{"formula": "monoclinic HfO2", "case": "S–Ba defect pair (S_O–Ba_Hf), charge -1, spin 1/2, on the O site with 3 Hf at a mean 2.08 Å, about C1 symmetry, nucleus: S with 2 O at 2.31 to 2.54 Å, 3 Hf at 2.45 to 2.71 Å and 1 Ba at 2.97 Å, part of the defect and with the most spin", "xc": "DFT-HSE06", "remark": "this charge is never the stable one; the isotropic part lacks core polarization", "smallest-magnitude principal value of the ³³S hyperfine tensor [MHz]": -27.1, "intermediate-magnitude principal value of the ³³S hyperfine tensor [MHz]": -27.5, "³³S principal hyperfine coupling constant of largest magnitude [MHz]": 154}